α-cristobalite SiO2(101) with 4.9 single silanols per nm², band of the Si-O stretch of OH bonded to Al and Si (one mode per cell) at the reacting site before the step Al-O-H* + HfCl4 → Al-O-HfCl3* + HCl (earlier: AlMe3 monomer binds at O-H and loses Me as CH4, then H2O replaces the grafted group's Me with OH, releasing CH4 (twice)), 1.6 nm² cell
functional: DFT (PBEsol)
remark: such values missed their lab check in r2SCAN+rVV10; less sure, as it couples to atoms that were held
harmonic vibrational frequency: 809 cm^-1